Computed values

formula; space group; case; method; remark; hole mass (harmonic mean over directions) [m_e]
SrBi2O4; C2/m; -; r²SCAN+D3(BJ); doubtful; 1.875
Ga5Al3Se7S; P3m1; P = 0.5 GPa; r²SCAN+D3(BJ); -; 0.545